Relaxed structures from a DFT study of these cases:
- an O vacancy with added 2 H near the interface of Al2SiO5 on GaN(0001)
- an O vacancy near the interface of Al2SiO5 on GaN(0001)

They can include metastable forms and reference structures, such as a clean host or a free molecule. Learned potentials proposed many of the starting structures, and made any amorphous part.

A periodic cell (Al30Ga75H6N75O75Si15, charge +3, net moment 1 μB), relaxed in r2SCAN:
276
Lattice="11.4785 0 0 -0.4415 11.47 0 0.5053 -0.5656 23.5528" pbc="T T T"
N 3.589 0.911 0.035
N 0.986 10.121 0.04
N 0.475 1.651 0.071
N 2.71 3.946 0.077
N 8.078 5.539 0.079
N 10.273 7.829 0.052
N 7.233 8.601 0.056
N 9.377 10.86 0.088
Ga 8.453 0.697 0.532
Ga 5.385 1.486 0.498
Ga 7.57 3.734 0.586
Ga 4.52 4.501 0.576
Ga 1.421 5.274 0.63
Ga 9.876 5.996 0.621
Ga 6.701 6.817 0.638
Ga 3.64 7.512 0.566
Ga 5.845 9.821 0.59
Ga 2.806 10.545 0.609
Ga 2.252 2.182 0.7
Ga 10.704 2.986 0.688
Ga 0.575 8.316 0.655
Ga 8.94 9.066 0.734
Ga -0.333 11.366 0.73
N 8.473 0.677 2.506
N 5.404 1.443 2.483
N 7.601 3.738 2.542
N 2.299 2.186 2.627
N 10.697 2.972 2.623
N 4.52 4.49 2.553
N 1.431 5.285 2.585
N 9.831 6.031 2.582
N 6.729 6.804 2.596
N 3.623 7.549 2.553
N 0.565 8.322 2.594
N 5.851 9.876 2.551
N 2.76 10.61 2.57
N -0.343 11.37 2.65
N 8.952 9.091 2.653
Ga 6.717 0.184 3.187
Ga 3.652 0.918 3.202
Ga 8.914 2.46 3.191
Ga 5.836 3.222 3.178
Ga 2.759 3.992 3.198
Ga 11.149 4.764 3.231
Ga 8.053 5.524 3.2
Ga 4.956 6.278 3.185
Ga 1.887 7.053 3.239
Ga 10.28 7.808 3.244
Ga 7.163 8.587 3.221
Ga 4.083 9.333 3.188
Ga 1.006 10.105 3.244
Ga 9.355 10.888 3.242
Ga 0.536 1.69 3.265
N 5.843 3.23 5.144
N 6.729 0.186 5.157
N 3.644 0.929 5.171
N 0.542 1.693 5.216
N 8.93 2.464 5.152
N 2.754 3.991 5.169
N 11.151 4.762 5.185
N 8.058 5.528 5.168
N 4.961 6.289 5.155
N 1.881 7.063 5.196
N 10.278 7.829 5.202
N 7.167 8.593 5.184
N 4.084 9.35 5.162
N 0.996 10.118 5.2
N 9.371 10.89 5.196
Ga 11.582 -0.094 5.837
Ga 8.493 0.694 5.811
Ga 5.402 1.457 5.792
Ga 2.318 2.207 5.803
Ga 10.691 2.978 5.796
Ga 7.608 3.738 5.776
Ga 4.523 4.509 5.778
Ga 1.442 5.274 5.797
Ga 9.825 6.04 5.796
Ga 6.722 6.802 5.786
Ga 3.657 7.568 5.801
Ga 0.567 8.341 5.835
Ga 8.935 9.1 5.809
Ga 5.841 9.87 5.795
Ga 2.764 10.616 5.818
N 7.614 3.742 7.744
N 11.577 -0.098 7.818
N 8.51 0.701 7.779
N 5.393 1.473 7.76
N 2.307 2.205 7.784
N 10.695 2.986 7.763
N 4.521 4.517 7.751
N 1.448 5.287 7.763
N 9.837 6.049 7.76
N 6.722 6.807 7.763
N 3.668 7.574 7.772
N 0.586 8.361 7.809
N 8.942 9.1 7.781
N 5.843 9.884 7.766
N 2.76 10.614 7.801
Ga 8.06 5.527 8.335
Ga 6.733 0.208 8.353
Ga 3.639 0.926 8.393
Ga 0.522 1.7 8.382
Ga 8.935 2.49 8.406
Ga 5.85 3.262 8.374
Ga 2.761 4 8.364
Ga 11.162 4.766 8.353
Ga 4.963 6.285 8.398
Ga 1.911 7.068 8.385
Ga 10.291 7.838 8.375
Ga 7.167 8.6 8.374
Ga 4.094 9.347 8.421
Ga 9.359 10.875 8.439
Ga 1.004 10.144 8.478
N 6.725 0.256 10.306
N 2.74 3.996 10.344
N 11.182 4.772 10.332
N 8.08 5.547 10.29
N 10.345 7.834 10.337
N 7.147 8.608 10.345
N 3.627 0.918 10.378
N 0.491 1.699 10.359
N 8.948 2.512 10.399
N 5.838 3.286 10.351
N 4.965 6.259 10.416
N 1.95 7.068 10.36
N 4.114 9.331 10.413
N 9.317 10.864 10.44
N 1.001 10.179 10.536
Ga 9.845 6.056 10.823
Ga 5.383 1.503 10.87
Ga 2.268 2.2 10.856
Ga 1.458 5.3 10.915
Ga 6.758 6.8 10.862
Ga 5.875 9.945 10.916
Ga 8.466 0.742 10.989
Ga 10.706 3.019 10.971
Ga 4.485 4.48 11.004
Ga 3.689 7.556 11.046
Ga 0.623 8.334 10.964
Ga 8.938 9.031 11.029
Ga 11.495 -0.051 11.053
Ga 7.607 3.794 11.067
Ga 2.833 10.611 11.135
H 8.948 8.599 12.504
O 2.159 2.077 12.732
O 9.807 5.771 12.717
O 6.064 10.535 12.716
O 5.301 1.672 12.782
O 1.26 5.51 12.84
O 6.857 6.623 12.759
O 1.161 8.188 12.796
O 11.057 0.437 12.909
O 8.285 0.992 12.91
O 11.071 3.224 12.911
O 4.063 4.098 12.89
O 3.427 10.378 12.897
O 3.791 7.144 13.023
Al 11.198 4.909 13.418
Al 0.567 1.822 13.523
Al 6.639 0.901 13.599
Al 3.748 2.225 13.561
Al 8.339 6.163 13.63
Al 2.154 6.748 13.781
Al 5.455 7.041 13.81
Al 9.557 0.195 13.927
Si 6.531 9.904 14.124
O 8.16 10.059 14.084
Si 0.634 8.904 14.174
O 10.596 9.256 14.3
Si 4.13 4.688 14.428
O 1.441 10.253 14.44
Si 2.967 10.787 14.373
H 6.479 3.204 14.498
O 3.499 0.878 14.627
H 8.369 3.713 14.579
O 5.899 8.533 14.564
O 5.445 5.537 14.698
O 8.554 4.635 14.835
O 6.885 2.403 14.876
O 8.648 7.244 14.866
Al 9.102 8.854 15.035
O 6.483 -0.257 15.052
O 3.996 3.212 15.125
O 2.877 5.538 15.077
O 1.093 7.579 15.092
O 0.759 1.725 15.197
O 11.098 5.29 15.195
O 9.597 0.862 15.488
O 3.637 10.269 15.847
Si 9.737 4.808 16.023
Al 1.017 0.755 16.542
Al 0.082 6.756 16.458
O 8.865 9.632 16.509
Si 6.549 2.394 16.565
O 10.064 3.35 16.646
Al 5.604 -0.385 16.688
O 5.212 1.482 16.738
Al 3.482 2.431 16.768
O 0.749 10.519 16.819
O 1.802 3.519 16.907
Al 2.789 5.084 17.009
O 9.677 6.066 17.016
Al 9.45 1.427 17.102
O 6.543 3.886 17.064
O 2.636 0.947 17.28
O 7.652 1.523 17.369
O 1.444 6.193 17.423
O 11.089 8.154 17.365
Al 2.64 10.618 17.397
Al 11.699 3.214 17.555
O 4.01 3.886 17.734
O 3.862 6.597 17.676
O 6.699 6.726 17.711
O 6.512 10.166 17.7
O 11.297 1.384 17.822
Si 8.152 9.81 17.893
Si 0.341 9.416 17.954
O 1.979 9.047 18.197
O 4.187 10.822 18.226
Al 8.388 6.713 18.284
O 9.248 -0.147 18.405
Si 5.312 6.891 18.503
Al 2.401 7.33 18.486
Al 5.582 4.1 18.561
O 8.386 8.462 18.755
O 11.253 4.121 18.945
O 9.163 2.507 19.077
O 4.96 8.315 19.19
Al 5.411 10.064 19.235
O 11.171 10.219 19.152
Al 10.735 0.205 19.293
O 8.764 5.25 19.268
Al 7.56 1.683 19.359
O 6.243 2.813 19.538
Si 9.744 4.019 19.541
O 5.365 5.581 19.529
O 7.006 0.075 19.973
O 2.045 6.928 20.073
O 10.679 0.92 20.934
O 10.146 3.685 21.148
O 5.324 9.989 21.091
O 7.753 2.025 21.244
O 1.712 -0.408 21.278
O 1.436 2.549 21.295
O 2.318 4.715 21.322
O 9.361 7.315 21.269
O 6.343 7.501 21.335
O 8.019 9.849 21.311
O 4.649 2.648 21.361
O 11.665 5.959 21.436
O 0.228 8.607 21.434
O 2.918 9.012 21.369
Si 6.279 2.946 21.501
O 6.725 4.485 21.462
Al 5.683 5.87 21.515
Si 2.449 6.338 21.512
O 4.066 6.668 21.494
Si 6.725 10.775 21.486
Al 0.458 4.205 21.597
Al 4.595 8.427 21.6
Al 9.472 2.102 21.671
Al 7.915 8.138 21.717
Al 0.856 0.979 21.773
Al 3.074 3.195 21.78
Si 10.846 7.282 21.84
Si 1.503 9.561 21.817
H 4.042 0.337 22.567
H 8.531 4.989 22.61
H 9.889 10.218 22.622
N 7.175 -0.35 23.25
N 6.341 2.675 23.385
N 2.312 6.505 23.369
N 9.465 1.918 23.507
N 11.681 4.143 23.517
N 5.483 5.704 23.527
N 4.623 8.722 23.527

A periodic cell (Al30Ga75H6N75O75Si15, charge +3, net moment 1 μB), relaxed in r2SCAN:
276
Lattice="11.4785 0 0 -0.4415 11.47 0 0.5053 -0.5656 23.5528" pbc="T T T"
N 3.596 0.932 0.045
N 0.995 10.143 0.038
N 0.471 1.672 0.066
N 2.723 3.961 0.077
N 8.081 5.56 0.089
N 10.286 7.852 0.06
N 7.242 8.61 0.05
N 9.383 10.879 0.079
Ga 8.466 0.732 0.498
Ga 5.387 1.47 0.549
Ga 7.62 3.753 0.624
Ga 1.433 5.293 0.641
Ga 9.886 6.019 0.632
Ga 6.701 6.834 0.644
Ga 3.643 7.54 0.557
Ga 5.857 9.834 0.582
Ga 2.811 10.562 0.611
Ga 2.246 2.199 0.702
Ga 10.684 3.002 0.654
Ga 4.485 4.56 0.664
Ga 0.591 8.335 0.663
Ga 8.944 9.087 0.733
Ga -0.328 11.384 0.726
N 8.482 0.691 2.485
N 5.41 1.443 2.509
N 5.861 9.879 2.545
N 2.304 2.194 2.629
N 10.696 2.977 2.601
N 7.616 3.743 2.561
N 4.518 4.504 2.603
N 1.441 5.288 2.594
N 9.839 6.039 2.586
N 6.735 6.807 2.6
N 3.632 7.558 2.551
N 0.575 8.329 2.598
N 2.767 10.616 2.571
N -0.334 11.376 2.645
N 8.96 9.097 2.651
Ga 6.734 0.183 3.189
Ga 3.652 0.921 3.213
Ga 8.927 2.459 3.201
Ga 5.847 3.227 3.194
Ga 2.755 3.993 3.228
Ga 11.153 4.764 3.228
Ga 8.064 5.532 3.212
Ga 4.962 6.296 3.208
Ga 1.897 7.059 3.243
Ga 10.29 7.815 3.247
Ga 7.172 8.591 3.222
Ga 4.092 9.339 3.19
Ga 1.012 10.111 3.247
Ga 9.362 10.896 3.233
Ga 0.537 1.697 3.259
N 6.741 0.175 5.155
N 3.651 0.923 5.175
N 0.551 1.687 5.212
N 8.94 2.454 5.157
N 5.854 3.223 5.153
N 2.762 3.982 5.187
N 11.159 4.752 5.182
N 8.069 5.517 5.171
N 4.97 6.282 5.167
N 1.89 7.054 5.198
N 10.289 7.819 5.202
N 7.178 8.582 5.181
N 4.092 9.341 5.162
N 1.005 10.11 5.201
N 9.38 10.882 5.186
Ga 11.589 -0.102 5.835
Ga 8.504 0.681 5.813
Ga 5.412 1.446 5.793
Ga 2.325 2.195 5.815
Ga 10.701 2.969 5.801
Ga 7.62 3.728 5.787
Ga 4.533 4.499 5.792
Ga 1.447 5.265 5.806
Ga 9.835 6.03 5.801
Ga 6.734 6.789 5.789
Ga 3.664 7.558 5.806
Ga 0.577 8.331 5.838
Ga 8.948 9.091 5.806
Ga 5.852 9.857 5.795
Ga 2.772 10.609 5.82
N 11.586 -0.119 7.814
N 8.52 0.676 7.775
N 5.405 1.45 7.755
N 2.322 2.183 7.791
N 10.707 2.965 7.763
N 7.625 3.718 7.751
N 4.535 4.494 7.764
N 1.457 5.265 7.769
N 9.845 6.026 7.762
N 6.734 6.773 7.754
N 3.677 7.544 7.772
N 0.6 8.337 7.811
N 8.958 9.076 7.772
N 5.855 9.853 7.763
N 2.769 10.598 7.798
Ga 6.741 0.182 8.347
Ga 3.659 0.905 8.403
Ga 0.535 1.679 8.382
Ga 8.947 2.464 8.408
Ga 5.864 3.23 8.388
Ga 2.772 3.98 8.373
Ga 11.17 4.744 8.361
Ga 8.071 5.502 8.351
Ga 4.981 6.264 8.402
Ga 1.922 7.042 8.393
Ga 10.303 7.813 8.38
Ga 7.185 8.558 8.36
Ga 4.096 9.319 8.409
Ga 9.368 10.849 8.436
Ga 1.015 10.122 8.475
N 6.729 0.205 10.29
N 11.189 4.741 10.331
N 8.091 5.508 10.305
N 10.361 7.8 10.339
N 7.17 8.535 10.311
N 3.653 0.889 10.391
N 0.513 1.671 10.351
N 8.962 2.467 10.392
N 5.851 3.235 10.364
N 2.759 3.971 10.354
N 4.986 6.23 10.423
N 1.964 7.029 10.372
N 4.105 9.285 10.388
N 9.324 10.827 10.436
N 1.014 10.147 10.525
Ga 9.854 6.024 10.845
Ga 5.415 1.447 10.913
Ga 2.29 2.17 10.852
Ga 1.46 5.261 10.929
Ga 6.777 6.752 10.909
Ga 5.888 9.865 10.85
Ga 11.509 -0.082 11.031
Ga 8.456 0.697 10.973
Ga 10.717 2.983 10.967
Ga 4.512 4.452 10.992
Ga 3.706 7.519 11.04
Ga 0.637 8.303 10.959
Ga 8.94 8.991 11.023
Ga 7.627 3.749 11.082
Ga 2.848 10.576 11.125
H 8.921 8.545 12.489
O 6.039 10.259 12.612
O 2.196 2.079 12.728
O 9.815 5.735 12.721
O 5.348 1.645 12.835
O 6.82 6.503 12.829
O 1.194 8.16 12.793
O 11.091 0.408 12.874
O 8.271 0.945 12.888
O 11.098 3.184 12.884
O 4.143 4.143 12.903
O 1.259 5.469 12.853
O 3.404 10.361 12.891
O 3.835 7.078 13.107
Al 11.185 4.858 13.436
Al 0.59 1.798 13.507
Al 3.773 2.158 13.572
Al 8.349 6.02 13.697
Al 6.752 1.164 13.771
Al 2.13 6.732 13.778
Al 9.58 0.134 13.852
Al 5.496 7.087 13.875
O 8.15 10.057 14.038
Si 6.516 9.908 14.065
Si 0.617 8.863 14.164
O 10.582 9.248 14.227
Si 4.067 4.647 14.435
Si 2.962 10.749 14.374
O 1.457 10.174 14.483
O 3.458 0.839 14.638
O 5.934 8.55 14.667
H 7.665 3.284 14.773
O 8.502 4.584 14.828
O 8.615 7.241 14.82
O 5.416 5.522 14.906
O 6.475 -0.219 14.96
O 7.056 2.487 14.978
Al 9.08 8.842 14.964
O 3.936 3.184 15.111
O 2.855 5.524 15.085
O 1.024 7.522 15.074
O 0.774 1.728 15.18
O 11.073 5.221 15.205
O 9.642 0.807 15.401
H 5.95 5.104 15.7
O 3.659 10.265 15.848
Si 9.644 4.76 15.962
Al 11.467 6.727 16.459
O 8.869 9.603 16.453
Al 5.616 -0.344 16.63
Al 1.044 0.823 16.564
O 5.282 1.532 16.647
Si 6.592 2.513 16.63
O 10.002 3.337 16.707
Al 3.509 2.442 16.773
O 0.75 10.583 16.832
O 1.73 3.522 16.944
O 6.431 4.103 16.852
Al 9.485 1.383 16.976
Al 2.694 5.087 16.994
O 9.66 6.047 16.983
O 2.667 0.981 17.299
O 11.088 8.179 17.345
O 7.775 1.707 17.406
O 1.391 6.211 17.419
Al 2.659 10.642 17.395
Al 11.623 3.262 17.597
O 3.838 6.659 17.644
O 6.659 6.754 17.643
O 6.528 10.235 17.641
O 3.965 3.962 17.655
O 11.27 1.422 17.828
Si 8.157 9.832 17.826
Si 0.334 9.448 17.932
Al 8.366 6.747 18.214
O 1.976 9.078 18.176
O 4.216 10.883 18.198
O 9.281 -0.136 18.31
Al 2.365 7.356 18.449
Al 5.53 4.214 18.462
Si 5.287 6.96 18.467
O 8.354 8.487 18.712
O 6.106 2.736 19.04
O 11.201 4.169 18.996
O 11.162 10.229 19.148
O 4.995 8.382 19.163
Al 5.446 10.127 19.201
Al 10.721 0.215 19.273
O 8.714 5.323 19.27
Al 7.464 1.769 19.372
O 9.1 2.574 19.441
O 5.347 5.646 19.494
Si 9.708 4.128 19.632
O 7.082 0.092 19.955
O 2.071 6.959 20.045
O 10.669 0.958 20.906
O 5.337 10.03 21.066
O 10.145 3.84 21.241
O 1.704 -0.37 21.279
O 7.56 2.071 21.288
O 1.446 2.577 21.305
O 2.358 4.727 21.312
O 9.393 7.304 21.278
O 6.349 7.511 21.328
O 8.029 9.847 21.322
O 4.701 2.618 21.368
O 6.633 4.46 21.422
O 0.231 8.649 21.436
O 2.923 9.064 21.354
Al 9.397 2.189 21.513
Al 5.651 5.898 21.497
O 0.309 6.027 21.478
Si 2.415 6.359 21.5
O 4.048 6.712 21.496
Si 6.744 10.791 21.476
Al 0.483 4.236 21.623
Al 4.592 8.467 21.583
Al 7.931 8.133 21.709
Al 0.829 1.01 21.764
Si 6.239 2.966 21.809
Al 3.103 3.203 21.776
Si 1.509 9.603 21.814
Si 10.877 7.318 21.856
H 4.064 0.355 22.576
H 8.564 5.005 22.621
H 9.902 10.229 22.613
N 7.18 -0.325 23.244
N 9.446 1.951 23.41
N 2.324 6.523 23.38
N 6.327 2.716 23.545
N 11.696 4.171 23.532
N 5.483 5.72 23.529
N 4.632 8.75 23.516

A periodic cell (Al30Ga75H6N75O75Si15, charge +3, net moment 1 μB), relaxed in r2SCAN:
276
Lattice="11.4785 0 0 -0.4415 11.47 0 0.5053 -0.5656 23.5528" pbc="T T T"
N 3.588 0.918 0.036
N 0.987 10.131 0.041
N 0.474 1.659 0.069
N 2.707 3.954 0.082
N 8.076 5.545 0.082
N 10.276 7.841 0.053
N 7.236 8.605 0.056
N 9.378 10.866 0.084
Ga 8.454 0.71 0.508
Ga 5.387 1.49 0.49
Ga 7.571 3.733 0.574
Ga 4.519 4.506 0.573
Ga 1.423 5.284 0.631
Ga 9.877 6.003 0.616
Ga 6.699 6.821 0.635
Ga 3.639 7.52 0.559
Ga 5.849 9.831 0.582
Ga 2.806 10.554 0.609
Ga 2.25 2.188 0.697
Ga 10.697 2.995 0.674
Ga 0.58 8.323 0.654
Ga 8.94 9.075 0.733
Ga -0.334 11.374 0.726
N 8.474 0.674 2.494
N 5.405 1.435 2.482
N 7.603 3.728 2.539
N 5.854 9.87 2.549
N 2.301 2.18 2.628
N 10.696 2.966 2.618
N 4.523 4.482 2.556
N 1.434 5.279 2.589
N 9.834 6.026 2.58
N 6.732 6.797 2.597
N 3.625 7.544 2.553
N 0.568 8.319 2.594
N 2.761 10.606 2.573
N -0.342 11.367 2.649
N 8.954 9.088 2.655
Ga 6.721 0.178 3.179
Ga 3.656 0.914 3.201
Ga 8.916 2.45 3.187
Ga 5.839 3.211 3.174
Ga 2.761 3.985 3.195
Ga 11.15 4.755 3.224
Ga 8.056 5.513 3.191
Ga 4.957 6.27 3.178
Ga 1.888 7.048 3.235
Ga 10.283 7.802 3.236
Ga 7.164 8.58 3.215
Ga 4.085 9.327 3.182
Ga 1.006 10.101 3.24
Ga 9.354 10.888 3.236
Ga 0.537 1.686 3.26
N 5.846 3.204 5.15
N 6.733 0.165 5.155
N 3.65 0.914 5.176
N 0.547 1.678 5.216
N 8.932 2.437 5.157
N 2.759 3.973 5.17
N 11.154 4.74 5.183
N 8.065 5.503 5.163
N 4.963 6.267 5.154
N 1.882 7.045 5.195
N 10.286 7.809 5.195
N 7.171 8.573 5.183
N 4.083 9.331 5.16
N 0.997 10.103 5.2
N 9.371 10.88 5.196
Ga 11.584 -0.108 5.834
Ga 8.486 0.67 5.823
Ga 5.41 1.428 5.801
Ga 2.323 2.189 5.803
Ga 10.693 2.957 5.796
Ga 7.613 3.714 5.771
Ga 4.527 4.484 5.773
Ga 1.444 5.253 5.793
Ga 9.832 6.021 5.785
Ga 6.727 6.774 5.767
Ga 3.658 7.547 5.79
Ga 0.572 8.325 5.831
Ga 8.947 9.083 5.79
Ga 5.841 9.852 5.785
Ga 2.765 10.6 5.815
N 7.62 3.704 7.744
N 11.581 -0.12 7.819
N 8.49 0.659 7.81
N 5.41 1.422 7.782
N 2.315 2.18 7.788
N 10.696 2.954 7.768
N 4.529 4.478 7.756
N 1.452 5.255 7.763
N 9.849 6.021 7.752
N 6.731 6.761 7.751
N 3.667 7.538 7.764
N 0.595 8.336 7.809
N 8.962 9.075 7.757
N 5.839 9.842 7.761
N 2.761 10.591 7.8
Ga 8.081 5.485 8.314
Ga 7.187 8.566 8.313
Ga 6.721 0.139 8.406
Ga 3.645 0.9 8.402
Ga 0.532 1.676 8.387
Ga 8.938 2.452 8.41
Ga 5.857 3.214 8.374
Ga 2.765 3.973 8.369
Ga 11.167 4.735 8.354
Ga 4.963 6.253 8.368
Ga 1.91 7.034 8.383
Ga 10.3 7.811 8.368
Ga 4.084 9.312 8.41
Ga 9.367 10.844 8.435
Ga 1.009 10.121 8.478
N 5.843 3.215 10.349
N 11.185 4.739 10.329
N 8.105 5.497 10.286
N 10.357 7.806 10.331
N 7.191 8.546 10.26
N 6.694 0.112 10.42
N 3.633 0.893 10.383
N 0.508 1.678 10.365
N 8.944 2.46 10.409
N 2.756 3.975 10.36
N 4.982 6.233 10.418
N 1.948 7.026 10.361
N 4.084 9.278 10.394
N 9.323 10.828 10.435
N 1.008 10.157 10.543
Ga 6.786 6.769 10.723
Ga 9.865 6.032 10.841
Ga 5.387 1.434 10.932
Ga 2.286 2.176 10.87
Ga 1.455 5.264 10.936
Ga 5.861 9.758 10.944
Ga 8.45 0.683 10.981
Ga 10.709 2.988 10.979
Ga 4.508 4.445 10.977
Ga 3.677 7.518 11.04
Ga 0.632 8.309 10.959
Ga 8.949 8.995 11.016
Ga 11.496 -0.071 11.053
Ga 7.608 3.742 11.057
Ga 2.846 10.591 11.134
H 8.879 8.567 12.486
O 9.862 5.799 12.726
O 5.317 1.69 12.814
O 2.209 2.148 12.752
H 6.454 5.506 12.789
O 6.808 6.423 12.834
O 1.181 8.176 12.785
O 5.972 9.16 12.764
O 11.03 0.471 12.881
O 8.177 0.898 12.868
O 11.102 3.22 12.887
O 4.228 4.252 12.931
O 1.284 5.493 12.858
O 3.545 10.523 12.884
O 3.801 7.205 13.071
Al 0.587 1.829 13.515
Al 11.214 4.886 13.455
Al 3.793 2.263 13.608
Al 6.722 1.287 13.807
Al 8.468 6.078 13.782
Al 2.135 6.767 13.797
Al 5.446 7.498 13.787
Al 9.518 0.232 13.892
O 8.102 10.116 14.049
Si 0.643 8.927 14.149
O 10.606 9.31 14.213
Si 6.5 9.8 14.194
O 1.489 10.266 14.344
Si 2.995 10.857 14.359
Si 4.143 4.761 14.472
O 3.465 0.944 14.679
O 6.352 -0.243 14.797
O 5.426 5.782 14.834
O 8.525 7.413 14.767
O 8.567 4.702 14.852
O 6.953 2.502 14.959
Al 9.119 8.955 14.989
O 2.887 5.589 15.093
O 1.061 7.606 15.088
O 5.958 8.569 15.081
O 0.754 1.713 15.182
O 4.016 3.292 15.152
O 11.135 5.263 15.217
O 9.571 0.886 15.445
H 5.924 5.695 15.682
O 3.633 10.311 15.824
Si 9.687 4.79 15.971
Si 6.587 2.51 16.501
Al 11.513 6.745 16.474
O 8.957 9.722 16.477
Al 5.603 -0.33 16.629
Al 1.028 0.798 16.56
O 5.252 1.528 16.733
O 10.053 3.372 16.706
Al 3.527 2.422 16.791
O 0.765 10.544 16.763
O 1.769 3.526 16.906
Al 9.44 1.515 17.025
O 9.697 6.096 16.966
O 6.444 3.984 17.087
Al 2.743 5.068 17.062
O 2.643 0.967 17.311
O 7.678 1.675 17.419
O 1.427 6.212 17.427
O 11.096 8.179 17.362
Al 2.654 10.641 17.387
Al 11.676 3.259 17.594
O 6.682 6.705 17.615
O 6.537 10.26 17.603
O 3.857 6.597 17.668
O 11.288 1.424 17.817
O 3.956 3.878 17.801
Si 8.167 9.875 17.827
Si 0.344 9.457 17.918
Al 8.388 6.739 18.203
O 1.983 9.079 18.175
O 4.209 10.845 18.188
O 9.238 -0.097 18.386
Si 5.323 6.908 18.464
Al 2.393 7.358 18.464
Al 5.542 4.101 18.605
O 8.343 8.495 18.661
O 11.265 4.16 19.004
O 5.023 8.349 19.119
O 11.185 10.281 19.109
O 9.173 2.557 19.207
O 8.774 5.312 19.244
Al 5.447 10.1 19.186
Al 10.724 0.255 19.263
Al 7.564 1.71 19.338
O 5.384 5.621 19.52
O 6.234 2.826 19.571
Si 9.741 4.085 19.578
O 7.02 0.079 19.941
O 2.062 6.953 20.054
O 10.683 0.947 20.921
O 5.328 10 21.06
O 10.133 3.765 21.196
O 1.72 -0.386 21.283
O 7.724 2.006 21.265
O 1.427 2.57 21.302
O 2.327 4.73 21.314
O 9.371 7.327 21.268
O 6.34 7.519 21.339
O 8.021 9.854 21.303
O 4.636 2.648 21.371
O 0.224 8.639 21.431
O 2.919 9.03 21.369
Si 6.269 2.947 21.49
O 6.709 4.493 21.466
Al 5.677 5.889 21.508
O 0.241 6.003 21.452
Si 2.435 6.356 21.501
O 4.06 6.692 21.493
Si 6.728 10.786 21.463
Al 9.46 2.139 21.621
Al 0.461 4.229 21.594
Al 4.597 8.45 21.605
Al 7.918 8.146 21.715
Al 0.847 0.995 21.767
Al 3.066 3.208 21.783
Si 10.856 7.309 21.842
Si 1.506 9.584 21.816
H 4.038 0.344 22.568
H 8.532 4.992 22.614
H 9.895 10.22 22.617
N 7.174 -0.347 23.239
N 6.335 2.683 23.391
N 2.316 6.516 23.372
N 9.466 1.93 23.476
N 11.686 4.158 23.519
N 5.48 5.713 23.529
N 4.625 8.735 23.53
